Calculated properties

Calculations on tetragonal LaYAl2O6 (I-42m, No. 121) with PBE yield a mh* (harmonic average over directions) of 1.065 m_e.
Calculations on trigonal Al3PAs2 (P3m1, No. 156) (+2.4% biaxial strain parallel to (0001)) with PBE+D3(BJ) yield a total energy per atom referenced to zero strain of 12.88 meV per atom and a ⟨σ∥⟩ (tension positive) of 3.809 GPa.
Calculations on orthorhombic In6AlGaP8 (Amm2, No. 38) with rSCAN (remark: doubtful: it includes the strain energy of another functional's geometry) yield an enthalpy of formation of -0.08 eV per atom.
Calculations on tetragonal RuFe2Ni (P4/mmm, No. 123) (at p = 20 GPa) with TPSS yield a DOS near EF (about ±0.2 eV) of 1.067 states/eV per atom, a spin polarisation in the vicinity of the Fermi level of -10.29 % and a maximum site-projected spin moment of 2.193 μB.